Task: estimate the r2SCAN+rVV10 result for the etch step (*Ge)(*GeF)(*Si)SiF + F2(g) → (*Ge)(*Si)SiF2 + *GeF2 (F2 breaking the Si-Ge dimer bond) on Si0.5Ge0.5(100)-(2×1), with one F on each dimer atom (at a site where one Si atom starts bonded to F at 1.59, Si at 2.36, Ge at 2.39, Ge at 2.47 Å, 1.22 nm² cell) (remark: one random arrangement of the alloy).
Answer: ZPE correction to the reaction energy (separated reactants → product) 0.07 eV